DFT results

At the r²SCAN+rVV10 level, Ge1 Se4 Tl2 U1 (P2/m) shows an electron mass (along b) of 3.2 m_e, an electron mass (at 6° from c) of 7.3 m_e and an electron mass (at 6° from the normal to the bc plane) of 24 m_e.

At the DFT (r2SCAN) level, Ba1 K2 O4 Rh1 (I-4m2) shows an electron mass (in the ab plane) of 4.6 m_e and an electron mass (along c) of 7.8 m_e.

At the r²SCAN+rVV10 level, Tl2PbHgCl4 (C2/m) shows an electron mass (along b) of 0.34 m_e, an electron mass (at 18° from the normal to the bc plane) of 0.36 m_e and an electron mass (at 18° from c) of 0.53 m_e.

At the r²SCAN+rVV10 level, C₁₂H₈N₂O₄S₂ (C2/c) shows an electron mass (at 10° from [101]) of 5.2 m_e and an electron mass (at 22° from [10−1]) of 15 m_e.